Simulation summary

At the PBE+D3(BJ) level, ordered Hf0.75Ti0.25Te2 (space group P2/m) shows an energy of formation of -0.79 eV per atom.